First-principles data

PBEsol run on HfNbTi3C5 (I4mm), Zr substituting for Hf, 1 in 5 finished: density of states within about 0.4 eV of the Fermi energy = 0.237 states/eV per atom
HSE06 run on Y2RuCo(1 1 0) surface (Fm-3m), 11.8 Å thin film (remark: doubtful: it includes the strain energy of another functional's geometry) finished: surface formation energy = 0.58 J m⁻²
HSEsol+SOC run on MgLa2Co2(1 0 1) surface (P4/mbm), 8.7 Å thin film finished: calculated E_gap = 0.00 eV
MS2 run on WSi (P4/nmm) finished: density of states within about 0.2 eV of the Fermi energy = 0.234 states/eV per atom, average band velocity magnitude at EF = 4.801 10⁵ m/s